{"formula": "scandium oxysulphide", "sg": "I4/mmm", "xc": "DFT (PBEsol)", "hole mass (harmonic mean over directions) [m_e]": 0.607}
{"formula": "BiSb5Te9", "case": "2D form, uniaxially strained by +2% along a shortest lattice vector", "xc": "WC", "hole mass (harmonic mean over directions) [m_e]": 0.434}
{"formula": "Hf2ZrS6", "case": "2D form, under an in-plane biaxial strain of -2%", "xc": "rev-vdW-DF2", "hole mass (harmonic mean over directions) [m_e]": 0.244}
{"formula": "YSc2In3N6", "sg": "C2", "xc": "DFT (PBEsol)", "remark": "doubtful", "hole mass (harmonic mean over directions) [m_e]": 0.746}
{"formula": "ordered GeZr0.5Hf0.5O3", "sg": "P4/mmm", "xc": "DFT (PBEsol)", "remark": "doubtful", "hole mass (harmonic mean over directions) [m_e]": 1.599}
{"formula": "InGa3P4", "sg": "R3m", "case": "+1.6% biaxial strain in the (11-20) plane", "xc": "r²SCAN+rVV10", "hole mass (harmonic mean over directions) [m_e]": 0.257}
{"formula": "ordered Sn0.5Si0.5Se2", "sg": "C2", "case": "-3% isotropic strain within the (010) plane", "xc": "DFT (PBEsol)", "hole mass (harmonic mean over directions) [m_e]": 0.753, "energy relative to the unstrained cell [meV/atom]": 3.742, "mean in-plane stress, positive in tension [GPa]": -0.634}
{"formula": "ordered Sn0.25Si0.75O2", "sg": "C2", "xc": "PBEsol+U", "hole mass (harmonic mean over directions) [m_e]": 3.784}
{"formula": "SrBaHfSnO6", "sg": "P4/mmm", "xc": "DFT (PBEsol)", "hole mass (harmonic mean over directions) [m_e]": 1.579}
{"formula": "HgCdSnSe2S2", "sg": "C2", "xc": "DFT (PBE)", "hole mass (harmonic mean over directions) [m_e]": 0.292}
{"formula": "sinoite (disilicon dinitride oxide)", "case": "-1.5% isotropic strain within the (010) plane", "xc": "PBE+D3(BJ)", "remark": "doubtful", "hole mass (harmonic mean over directions) [m_e]": 2.198}
{"formula": "Sr3ReH7", "sg": "P63/mmc", "case": "+3% uniaxial strain along [0001]", "xc": "AM05", "hole mass (harmonic mean over directions) [m_e]": 2.326}